CsVTeO6 (space group C2)
functional: DFT-r2SCAN
density: 5.29 g/cm³
energy above competing phases: 14 meV/atom
cohesive energy: 4.62 eV/atom

Ir3Pt4Cu2 (space group I4/mmm)
functional: r²SCAN+rVV10
density: 19.62 g/cm³
cohesive energy: 6.23 eV/atom
states at Fermi level: 0.928 per eV per atom

Li3UF6 (space group P4mm)
functional: r²SCAN+U
density: 5.17 g/cm³
energy above competing phases: 96 meV/atom

cubic antiperovskite Li<sub>3</sub>HS
functional: r²SCAN+D4
density: 1.66 g/cm³
energy above competing phases: 54 meV/atom

HfS<sub>2</sub> (hafnium disulphide) (space group R-3m, no. 166)
functional: DFT-r2SCAN
density: 5.15 g/cm³
energy above competing phases: 10 meV/atom
cohesive energy: 5.88 eV/atom
experiment: HfS2 (hexagonal, P-3m1): density = 6.03 g/cm³ (theoretical density)

CsLuO<sub>2</sub> (space group R-3m, no. 166)
functional: DFT-r2SCAN
density: 7.98 g/cm³
energy above competing phases: 9 meV/atom
cohesive energy: 5.53 eV/atom
experiment: CsLuO2 (phase not stated): density = 7.8 g/cm³

Hf<sub>6</sub>TcH (space group I-4m2, no. 119)
functional: DFT-r2SCAN
density: 12.94 g/cm³
energy above competing phases: 74 meV/atom
cohesive energy: 6.03 eV/atom
states at Fermi level: 0.95 per eV per atom

La<sub>2</sub>AsH<sub>3</sub> (space group P-3m1, no. 164)
functional: DFT-r2SCAN
density: 5.80 g/cm³